Simulation summary

Formula, Theory, Result
"As hopping along O-Si⁴⁺-S(for O) at a Si(110)/SiO2 interface, model E (around 20: Si-O-Si 148° and 132°) at -5.0% strain", "HSE06 (VASP, on relaxed structures, arrangements: 6, force limit: 0.035, mesh: 3)", formation energy E_f relative to the atom in bulk crystalline Si 4.52 eV
"Si²⁺ → O → Si²⁺ hop of P in Si(110)/SiO2 interface model A (across 24, Si–O–Si = 146°)", "HSE06 (CP2K, on a learned potential's structure)", formation energy E_f relative to the atom in bulk crystalline Si 4.17 eV
"N migrating along C-O-Si⁴⁺ (C substituting for Si⁴⁺) in amorphous SiO2 (model A, across 12, Si-O-Si bond angle 129°)", "HSE06 (VASP, on a learned potential's structure)", formation energy E_f relative to the atom in bulk crystalline Si 0.7 eV
"hydrogen atom moving along the P–Si⁴⁺–O linkage, with phosphorus in place of one oxygen atom, in model E of amorphous SiO2 (around site 40, Si–O–Si bond angles of 123° and 119°)", hybrid DFT (HSE06), formation energy E_f relative to the atom in bulk crystalline Si -3.14 eV; reaction energy ΔE for the diffusion step 1.87 eV; migration energy barrier 2.27 eV
"Pt atom migrating along the Si(II)–O–Si(IV) linkage (across 30, 163° Si–O–Si angle) in model D of the interface between Si(110) and SiO2 strained by +0.5%", hybrid DFT (HSE06), formation energy E_f relative to the atom in bulk crystalline Si 2.25 eV; migration energy barrier 0.6 eV
"atomic jump of H along Si¹⁺→O→Si⁴⁺ at the SiO2/Si(110) interface (structure D, crossing no. 16, θ(Si–O–Si) = 140°)", "r2SCAN (VASP, relaxed, repeats: 2x1x1)", formation energy E_f relative to the atom in bulk crystalline Si -0.29 eV
"Na hopping along Si²⁺-O-Si⁴⁺ at a Si(001)/SiO2 interface, model A (across 15: Si-O-Si 142°)", hybrid DFT (HSE06), formation energy E_f relative to the atom in bulk crystalline Si -2.76 eV; reaction energy ΔE for the diffusion step 0.930 eV; migration energy barrier 1.28 eV
"fluorine atom hopping along a 137° Si³⁺–O–Si³⁺ bridge at the boundary between (110) silicon and SiO2 (model D, bridge no. 13)", hybrid DFT (HSE06), formation energy E_f relative to the atom in bulk crystalline Si -2.17 eV; reaction energy ΔE for the diffusion step 0.280 eV; migration energy barrier 2.98 eV
"Ge hopping along O-Si⁴⁺-O at a Si(110)/SiO2 interface, model D (around 12: Si-O-Si 128° and 127°)", "r2SCAN (VASP, relaxed, arrangements: 8, force limit: 0.01)", formation energy E_f relative to the atom in bulk crystalline Si 3.89 eV
"S migration along the Ge–Si²⁺–O pathway at the Si(111)/SiO2 interface, with Ge on the Si⁰ site (model C, entry 45, Si–Si bond length 2.42 Å, Si–O–Si angle 139°)", "r2SCAN (VASP, on a learned potential's structure)", formation energy E_f relative to the atom in bulk crystalline Si -2.52 eV; reaction energy ΔE for the diffusion step 2.51 eV; migration energy barrier 3.55 eV
"Si atom jump along Si(0)–Si(2+)–O (entry 7, d(Si–Si) = 2.40 Å, θ(Si–O–Si) = 136°) in Si(001)/SiO2 interface model A", "HSE06 (CP2K, on relaxed structures, arrangements: 3)", formation energy E_f relative to the atom in bulk crystalline Si 3.30 eV
"K hopping along O-Al(for Si⁴⁺)-O in amorphous SiO2, model A (around 79: Si-O-Si 137° and 138°)", "HSE06 (VASP, on relaxed structures)", formation energy E_f relative to the atom in bulk crystalline Si -11.23 eV